Task: estimate the r2SCAN+D3(BJ) result for WMoSe3Te (space group C2/m).
Answer: calculated lowest direct bandgap 1.234 eV

Task: estimate the r2SCAN meta-GGA result for Hf2NbC3 (space group Immm) (remark: doubtful: it includes the strain energy of another functional's geometry).
Answer: HfC–NbC mixing energy (Fm-3m endmembers as reference) -19.70 meV atom⁻¹

Q: What does vdW-DF2 give for In incorporated on the Pt sublattice (next to 2 S and 4 Se) in ordered PtS0.5Se1.5 (space group Pm) (In doping level: 12.5%) (remark: doubtful: it relaxed to a cell whose proportions differ from the given one's by over 8%)?
A: The density of states within about 0.4 eV of the Fermi energy is 0.245 states/eV per atom.

Q: What does DFT (PBEsol) give for a freestanding sheet of In3Te2S (remark: doubtful: the cell and its end members may not have kept one structure)?
A: The enthalpy of mixing from the two-dimensional end members InTe and InS of the same structure type is 6.321 meV atom⁻¹.

Task: estimate the DFT (PBEsol) result for In2Ga2MgCdO8 (space group Cm).
Answer: mean nearest-neighbour (NN) distance of cadmium for a coordination number of 4 2.153 angstrom and mean nearest-neighbour (NN) distance of magnesium for a coordination number of 4 1.980 angstrom

Q: What does DFT (PBE) give for MgCuO2(001) surface (space group I41/amd) (t_film = 9.1 Å)?
A: The E_vac − E_F is 4.5 eV.

Q: What does RPBE give for ordered Mg0.25Zn0.75O(010) surface (space group Cm) (t_film = 8.1 Å)?
A: The E_vac − E_VBM is 5.4 eV.

Q: What does PBE+D3(BJ) give for a neutral Te-site vacancy in MoReS3Te (space group P3m1) (24-atom cell, chemical potentials of the pure elements)?
A: The formation energy E_f is 0.3 eV.

Q: What does DFT (PBE) give for TiNbSi4(110) surface (space group F222) (t_film = 6.2 Å)?
A: The density of states within about 0.2 eV of the Fermi energy is 0.597 states/eV per atom.

Task: estimate the DFT (PBE) result for GaAlO3(11-20) surface (space group R-3) (t_film = 4.9 Å).
Answer: conduction band minimum below the vacuum level 4.7 eV

Q: What does r2SCAN meta-GGA give for MgCd4HgSe3S3 (space group Cm)?
A: The electron effective mass is 0.13 m₀.

Task: estimate the DFT (PBEsol) result for Ta incorporated on the Nb sublattice in Nb2CP MAX phase (site fraction 1/16).
Answer: density of states within about 0.4 eV of the Fermi energy 0.336 states/eV per atom

Task: estimate the DFT (PBEsol) result for ZrFePdSi2(100) surface (space group I-4m2) (t_film = 7.7 Å) (remark: doubtful).
Answer: density of states within about 0.2 eV of the Fermi energy 0.859 states/eV per atom

Task: estimate the DFT (PBEsol) result for a neutral C-site vacancy (next to 3 Hf and 3 Zr) in Hf4Zr4C3N5 (space group P1) (32-atom cell, chemical potentials of the pure elements).
Answer: formation energy E_f 1.5 eV

Task: estimate the DFT (PBEsol) result for ordered GeTe0.75Se0.25 (space group R3m).
Answer: cell volume per atom 25 Å³/atom

Task: estimate the DFT (PBEsol) result for monoclinic sodium nickel dioxide(100) surface (t_film = 7.5 Å).
Answer: γ_surf 1.0 J/m^2

Q: What does DFT (PBE) give for L10 PdPt (remark: doubtful)?
A: The density of states within about 0.4 eV of the Fermi energy is 1.563 states/eV per atom.

Task: estimate the DFT (PBE) result for a freestanding sheet of ordered In0.75Ga0.25S (remark: doubtful).
Answer: conduction band minimum below the vacuum level 4.5 eV

Q: What does DFT (PBEsol) give for ordered Zr0.5Ti0.5O2(001) surface (space group C2/m) (t_film = 14.4 Å)?
A: The conduction band minimum below the vacuum level is 3.7 eV.

Task: estimate the DFT (PBEsol) result for aluminum orthotantalate (AlTaO4) (space group C2/m).
Answer: calculated electronic band gap 4.1 eV

Q: What does DFT (PBE) give for the (110) surface of HfCu (space group Pm-3m) (4.5 Å film) (remark: doubtful: it includes the strain energy of another functional's geometry)?
A: The γ_surf is 1.8 J/m^2.

Q: What does revPBE+D3(BJ) give for NaPb3(111) surface (space group Pm-3m) (t_film = 16.8 Å) (remark: doubtful: it includes the strain energy of another functional's geometry)?
A: The γ_surf is 0.7 J/m^2.

Task: estimate the DFT (PBEsol) result for a neutral interstitial H atom in face-centered cubic elemental magnesium (simulation box of 36 atoms).
Answer: density of states within about 0.4 eV of the Fermi energy 0.445 states/eV per atom

Task: estimate the DFT (PBEsol) result for In3P2Sb (space group P3m1).
Answer: cell volume per atom 28 Å³/atom